TaAsO4 (C2/m) / r²SCAN+rVV10 shifted to the HSE06 gap / onset of direct absorption at 1 per μm: 4.76 eV / computed onset above band gap: 0.05 eV / onset of direct absorption at 10 per μm: 4.92 eV / direct absorption at 589 nm: 0.00 per μm / efficiency of an ideal solar cell 0.5 μm thick by direct absorption: 0.0 %
OsNa5O4N (Cmcm, no. 63) / r2SCAN meta-GGA / nearest neighbours (Os–N): 1.68 Å / nearest neighbours (Os–O): 1.98 Å / nearest neighbours (Na–O): 2.23 Å